{"formula": "AgBiO2", "sg": "P21/m", "xc": "r²SCAN+rVV10", "formation energy [eV per atom]": -0.9}
{"formula": "CsCu4Sb2", "sg": "P6_3/mmc", "xc": "r²SCAN+rVV10", "calculated band gap [eV]": 0.0}
{"formula": "GaSb grown in a hydrogen ambient (10^−3 bar, 625 °C, anion share 1) with Zn at a doping level of 10^18.85 cm⁻³ and given a post-growth anneal at 500 °C", "xc": "VASP (PBEsol with hybrid band edges)", "remark": "in holes, at the solubility limit", "log10 of the doping limit per cm³": 20.43}
{"formula": "InGaTe5", "sg": "I-4", "xc": "HSE06 hybrid DFT", "calculated band gap [eV]": 1.5}
{"formula": "BP incorporating 40% BAs and 10^16.8 beryllium atoms per cm³, grown at 900 °C with anion share 0 under a hydrogen pressure of 10^−3 bar and subsequently heat-treated at 575 °C", "xc": "VASP (PBEsol with hybrid band edges)", "log10 of the holes per cm³": 16.76, "supersaturation [eV]": -0.788}
{"formula": "OsRh6Ir4 (51-1) surface", "sg": "C2/m", "xc": "RPBE", "adsorption energy of N by RPBE [eV]": -0.38, "adsorption energy of O by RPBE [eV]": 0.54, "adsorption energy of N less that of O by RPBE [eV]": -0.92}
{"formula": "SnO2", "sg": "P-3m1", "xc": "rev-vdW-DF2", "formation energy [eV per atom]": -1.6, "experiment": "SnO2 (tetragonal, P42/mnm): formation enthalpy -580.7 kJ/mol, or -2.006 eV/atom (298 K)"}
{"formula": "Cs3ScCl6", "sg": "P2_1/c", "case": "spin polarization neglected", "xc": "r²SCAN+rVV10", "calculated band gap [eV]": 4.6}
{"formula": "α-HfNI", "xc": "r²SCAN+D4", "formation energy [eV per atom]": -1.7}
{"formula": "chabazite-type SiO2 with 1 sulfur bridges", "xc": "r²SCAN-D4", "stiffness under even strain [GPa]": 40.6, "binding of H2O [kJ/mol]": 39.6}
{"formula": "ordered Cs0.5Li0.5F", "sg": "C2/c", "xc": "DD-r²SCANH with spin-orbit coupling", "calculated band gap [eV]": 11.7}
{"formula": "powellite (CaMoO4)", "xc": "r2SCAN meta-GGA", "net magnetic moment [μB per atom]": 0.0}
{"formula": "Ag3RhCl6", "sg": "R3", "xc": "an optimally tuned hybrid (PBE-based, with a spin-orbit correction)", "calculated excess of the least direct gap over the band gap, by the optimally tuned hybrid [eV]": 0.14}
{"formula": "WSe2 doped to 10^19.6 cm⁻³ with niobium and grown at 740 °C with the anion chemical potential a fraction 0.7 of the way from the anion-poor to the anion-rich limit", "xc": "VASP (PBEsol with hybrid band edges)", "log10 of the holes per cm³": 18.76, "acceptor level [eV]": 0.139, "log10 of the solubility per cm³": 20.51, "supersaturation [eV]": -0.478}
{"formula": "YCoC2", "sg": "Amm2", "xc": "r2SCAN meta-GGA", "volume [Å³ per atom]": 12}
{"formula": "CaNiO3", "sg": "P6_322", "case": "neutral O monovacancy, O-rich growth conditions", "xc": "r²SCAN+U", "formation energy [eV]": 1.8}
{"formula": "KBaBiO4", "sg": "I4mm", "xc": "r²SCAN+rVV10", "net magnetic moment [μB per atom]": 0.0}
{"formula": "TmScPt", "sg": "Pnma", "case": "H interstitial defect", "xc": "r2SCAN meta-GGA", "remark": "4f moments left out", "binding energy of one added H atom [eV]": 0.49, "volume that one added H atom takes up [Å³]": 1.9, "change of the cell's net moment with one H atom added [μB]": 0.00}
{"formula": "ZrNI", "sg": "R-3m", "xc": "r²SCAN+rVV10", "density [g/cm³]": 6.10, "energy above competing phases [meV/atom]": 13, "cohesive energy [eV/atom]": 5.73, "experiment": "ZrNI (FeOCl type, Pmmn): density 5.31 g/cm³ (X-ray density, X-ray powder diffraction)"}
{"formula": "RuSb2Te", "sg": "P-1", "xc": "r2SCAN meta-GGA", "net magnetic moment [μB per atom]": 0.0}
{"formula": "IrB", "sg": "Cmcm", "xc": "r2SCAN meta-GGA", "volume [Å³ per atom]": 10}
{"formula": "MoS2: monolayer MoS2 with 2 Ni and 1 Re added, and 1 Mo and 1 S removed, structure 6a08ad", "xc": "Our DFT code (PBEsol)", "energy from the start [eV]": 0.02}
{"formula": "D0a NbNi3", "xc": "r2SCAN meta-GGA", "density [g/cm³]": 9.28, "cohesive energy [eV/atom]": 5.38, "states at Fermi level [per eV per atom]": 0.63}
{"formula": "Ni2Ga2Si", "sg": "I4/mmm", "xc": "r2SCAN meta-GGA", "net magnetic moment [μB per atom]": 0.0}
{"formula": "rutile TiO2", "sg": "P42/mnm", "xc": "HSE06 hybrid DFT", "calculated least direct gap [eV]": 3.39, "experiment": "smallest direct gap 3.2 eV (rutile)"}
{"formula": "TlGeI3", "sg": "Pnma", "xc": "r²SCAN+rVV10", "volume [Å³ per atom]": 36}
{"formula": "GaSb grown at 700 °C and anion share 0.5 with Si and O doping concentrations of 10^16.5 and 10^17.5 cm⁻³", "xc": "VASP (PBEsol)", "remark": "an upper limit", "log10 of the solubility per cm³": 10.00}
{"formula": "LiIr3B4", "sg": "P6_3/m", "xc": "r2SCAN meta-GGA", "density [g/cm³]": 12.64, "cohesive energy [eV/atom]": 6.26, "states at Fermi level [per eV per atom]": 0.284}
{"formula": "OsPtSi (001) surface", "sg": "Pnma", "xc": "r2SCAN meta-GGA", "work function [eV]": 4.9}
{"formula": "AgBe2InTe4", "sg": "I-4", "xc": "r2SCAN meta-GGA", "net magnetic moment [μB per atom]": 0.0}
{"formula": "Cs5GdO4", "sg": "I-4", "xc": "r2SCAN meta-GGA", "remark": "the magnetic order is undecided", "largest atomic moment [μB]": 6.81, "magnetisation [T]": 0.24, "lead of parallel spins over the best other order [meV per magnetic atom]": 0.0}
{"formula": "ThCoGe3", "sg": "I4mm", "xc": "r2SCAN meta-GGA", "volume [Å³ per atom]": 18}